First-principles data

Formula  Space group  Case  Method  Result
ScTaO4 (scandium tantalum oxide)  Cmmm  -  DFT (r2SCAN)  cell volume per atom 11.9 Å³ per atom
MAX-phase Mo2GaC  -  neutral vacant gallium site, 32-site supercell, all Δμ = 0 relative to the elemental phases  DFT-PBEsol  E_form 2.18 eV